{"compound": "VO(OH)", "space_group": "No. 31", "method": "r²SCAN", "degree of spin polarisation of a current flowing in the best direction [%]": 0.0, "maximum altermagnetic spin splitting [eV]": 0.00, "average AM spin splitting [eV]": 0.000, "E(lowest non-altermagnetic order) − E(lowest altermagnetic order) [meV per magnetic atom]": -87.8}